Computed values

(101)-oriented α-cristobalite SiO₂ with a single-silanol surface concentration of 4.9 × 10¹⁴ cm⁻², O atom (in a molecule with no bond to the surface; bonded to C; accepting 2 H bonds from O) of intact adsorbed HCOOH, at a coverage of 0.61/nm²; r²SCAN on r²SCAN+rVV10 geometries; ground-state Bader charge of O: -1.23 e; final-state Bader charge of O, including the core-hole charge: -0.68 e; increase in the adsorbate's Bader electron population with the core hole (an overestimate of the charge transfer): 0.10
clean (0001) face of Al₂O₃ in the alpha phase, surface O atom (bonded to 3 Al, and to Hf of the adsorbate; 0.2 Å below the adsorbate-free surface's top heavy atom; one of 2 alike) beside the adsorbed product of the step HfCl3* → HfCl2* + Cl* (earlier: HfCl4 dissociates at its bond to Cl), at a coverage of 0.73/nm²; r²SCAN on r²SCAN+rVV10 geometries (remark: the product may have lower forms); ground-state Bader charge of O: -1.56 e; final-state Bader charge of O, including the core-hole charge: -0.93 e; peak-to-peak variation of the initial-state oxygen 1s shift among like atoms: 0.06 eV
fluorinated hexagonal La2O3(0001), with 15.0 F per nm², surface O atom (bonded to 4 La; 2.3 Å below the surface's top heavy atom); r²SCAN on r²SCAN+rVV10 geometries (remark: one of several forms of this termination; the surface is metastable, as it has a lower form; a little less sure, as it converged slowly); final-state Bader charge of O, including the core-hole charge: -0.83 e
amorphous HfO₂ with 6.7 OH groups/nm², O atom (in C5HF6O2; bonded to C; accepting an H bond from O) of reacted hexafluoroacetylacetone (enol) (split into C5HF6O2 (on Hf) and H (on O)), at a coverage of 0.84/nm²; r²SCAN on r²SCAN+rVV10 geometries (remark: one small patch, and a learned potential made the glass; other products may be lower); ground-state Bader charge of O: -1.19 e; final-state Bader charge of O, including the core-hole charge: -0.72 e; increase in the adsorbate's Bader electron population with the core hole (an overestimate of the charge transfer): 0.15
Si(100)-(2×1), with one H on each dimer atom, O atom (in C2H4O2; bonded to C, and to Si of the surface) of reacted acetic acid (inserted into a surface Si-Si bond), coverage 0.85 per nm²; r²SCAN on r²SCAN+rVV10 geometries (remark: other products may be lower); ground-state Bader charge of O: -1.41 e; final-state Bader charge of O, including the core-hole charge: -0.82 e; increase in the adsorbate's Bader electron population with the core hole (an overestimate of the charge transfer): 0.30
HfZrO₄ (hafnium zirconate) in Pc, defect pair of a vacant O site and a Ga-on-Hf substitution, polar orthorhombic phase, Hf and Zr in alternate (001) planes, charge -1, on the O site with 2 Hf at 2.04 to 2.14 Å and 1 Zr at 2.17 Å, atom: O with 1 Ga at 2.14 Å, 2 Zr at 2.17 to 2.22 Å and 1 Hf at 2.23 Å, 2.1 Å from the defect; r2SCAN; ground-state Bader charge of O: -1.32 e; Bader charge difference Δq of O (defective minus pristine crystal): 0.02 e
bixbyite indium sesquioxide in Ia-3, defect pair of a vacant In site and a N-on-O substitution, In site (6 × O, 2.13–2.23 Å), q = +2; r2SCAN; net atomic charge from Bader analysis for one O atom 1.9 Å from the center of the defect: -0.73 e; net atomic charge from Bader analysis for one O atom 2.0 Å from the center of the defect: -0.71 e; q_Bader(O) averaged over 2 atoms 2.5 Å from the defect center: -1.23 e; q_Bader(In) averaged over 2 atoms 3.1 Å from the defect center: 1.87 e; q_Bader(O) averaged over 2 atoms 3.2 Å from the defect center: -1.25 e; net atomic charge from Bader analysis for one In atom 3.2 Å from the center of the defect: 1.86 e
zincite (zinc monoxide), vacant O site, charge 0, atom: O with 4 Zn at 1.96 to 1.98 Å, 5.2 Å from the defect; r2SCAN (remark: the vacancy's electrons may be shared out unevenly); ground-state Bader charge of O: -1.27 e; Bader charge difference Δq of O (defective minus pristine crystal): 0.00 e
hydroxyl-terminated MgO(111) with 13.1 bridging OH groups per square nanometer, surface O atom (bonded to 3 Mg, and to Hf of the adsorbate; 0.1 Å above the adsorbate-free surface's top heavy atom) beside the adsorbed product of the step O-H* + HfCl4 → O-HfCl3* + HCl, at a coverage of 1.09/nm²; r²SCAN on r²SCAN+rVV10 geometries (remark: the product may have lower forms); ground-state Bader charge of O: -1.40 e; final-state Bader charge of O, including the core-hole charge: -0.82 e
rutile titanium(IV) oxide, Mg-on-Ti substitution, charge state -2; r2SCAN; q_Bader(O) averaged over 6 atoms 2.0 Å from the defect center: -1.18 e; q_Bader(Ti) averaged over 2 atoms 2.9 Å from the defect center: 2.33 e; q_Bader(O) averaged over 4 atoms 3.5 Å from the defect center: -1.18 e; q_Bader(Ti) averaged over 3 atoms 3.5 Å from the defect center: 2.33 e
hydroxylated monoclinic ZrO₂ (001) facet with 7.5 μ-OH groups per nm², surface O atom (bonded to 3 Zr; 1.8 Å below the surface's top heavy atom; one of 4 alike); r²SCAN on r²SCAN+rVV10 geometries; ground-state Bader charge of O: -1.32 e; final-state Bader charge of O, including the core-hole charge: -0.81 e
InGaZnO₄ (indium gallium zinc oxide) in P2/m, defect pair of a vacant Zn site and a Sn-on-Ga substitution, host with row-type Ga–Zn order, defect in charge state q = -1; r2SCAN; net atomic charge from Bader analysis for one O atom 1.4 Å from the center of the defect: -1.27 e; net atomic charge from Bader analysis for one O atom 1.6 Å from the center of the defect: -1.27 e; net atomic charge from Bader analysis for one O atom 2.7 Å from the center of the defect: -1.27 e; q_Bader(Ga) averaged over 2 atoms 2.8 Å from the defect center: 1.93 e; net atomic charge from Bader analysis for one O atom 2.8 Å from the center of the defect: -1.30 e; q_Bader(Zn) averaged over 2 atoms 2.8 Å from the defect center: 1.34 e
NH₂- and NH-covered beta-phase Si₃N₄(0001) (6.0 and 6.0 per nm², respectively), O atom (bonded to C and Hf; one of 4 alike) of intact adsorbed Hf(OEt)4, at a coverage of 0.67/nm²; r²SCAN on r²SCAN+rVV10 geometries; ground-state Bader charge of O: -1.24 e; final-state Bader charge of O, including the core-hole charge: -0.71 e; increase in the adsorbate's Bader electron population with the core hole (an overestimate of the charge transfer): 0.07; peak-to-peak variation of the initial-state oxygen 1s shift among like atoms: 0.39 eV
H/Ru(0001) (1 ML, fcc hollow), O atom (in C3H7O; bonded to C, and to 3 Ru of the surface) of reacted acetone (turned into C3H7O (with H from the slab, on Ru)), at a coverage of 0.99/nm²; r²SCAN on r²SCAN+rVV10 geometries (remark: other products may be lower); ground-state Bader charge of O: -1.03 e; final-state Bader charge of O, including the core-hole charge: -0.70 e; increase in the adsorbate's Bader electron population with the core hole (an overestimate of the charge transfer): 0.57
bare Co(0001), O atom (in C5MoO5; bonded to C and Mo) of reacted Mo(CO)6 (split into C5MoO5 (on Co) and CO (on Co)), coverage 1.19 per nm²; r²SCAN on r²SCAN+rVV10 geometries (remark: other products may be lower); ground-state Bader charge of O: -1.15 e; final-state Bader charge of O, including the core-hole charge: -0.75 e; increase in the adsorbate's Bader electron population with the core hole (an overestimate of the charge transfer): 0.99
an extra O atom in amorphous TiSi, in one cell, at the most stable site, with nearby atoms Ti 2.02, Ti 2.03, Ti 2.10, Ti 2.17, Ti 2.23 Å away; r2SCAN (remark: a learned potential made the glass); partial charge on oxygen from Bader analysis: -1.37 e; approximate partial molar volume of oxygen (per atom): 3.7 Å^3; largest single-atom displacement in the host matrix (species: Si): 1.46 Å
clean (110) surface of molybdenum, O atom (in C5H13O2Si; bonded to C and Si, and to 2 Mo of the surface) of reacted Si(nPr)(OMe)3 (split into C5H13O2Si (on Mo) and CH3O (on Mo)), at a coverage of 0.65/nm²; r²SCAN on r²SCAN+rVV10 geometries (remark: other products may be lower); ground-state Bader charge of O: -1.38 e; final-state Bader charge of O, including the core-hole charge: -0.85 e; increase in the adsorbate's Bader electron population with the core hole (an overestimate of the charge transfer): 0.55
zircon-type hafnium(IV) silicate, Ge-on-Hf substitution, charge 0, atom: O with 1 Si at 1.66 Å, 1 Ge at 1.92 Å and 1 Hf at 2.35 Å, 1.9 Å from the defect; r2SCAN; ground-state Bader charge of O: -1.45 e; Bader charge difference Δq of O (defective minus pristine crystal): 0.04 e
antiferrodistortive strontium titanium oxide, Y-on-Ti substitution, charge state -1; r2SCAN; q_Bader(O) averaged over 6 atoms 2.1 Å from the defect center: -1.32 e; q_Bader(Sr) averaged over 2 atoms 3.4 Å from the defect center: 1.62 e; q_Bader(Sr) averaged over 6 atoms 3.5 Å from the defect center: 1.61 e; q_Bader(Ti) averaged over 3 atoms 3.9 Å from the defect center: 2.29 e
Ir(111), with a quarter layer of O in fcc hollows (2×2), surface O atom (bonded to H and 2 Ir; donating an H bond to O; 0.4 Å above the adsorbate-free surface's top heavy atom) beside reacted CF3COOH (split into C2F3O2 (on Ir) and H (on O)), coverage 0.98 per nm²; r²SCAN on r²SCAN+rVV10 geometries (remark: other products may be lower); ground-state Bader charge of O: -1.05 e; final-state Bader charge of O, including the core-hole charge: -0.78 e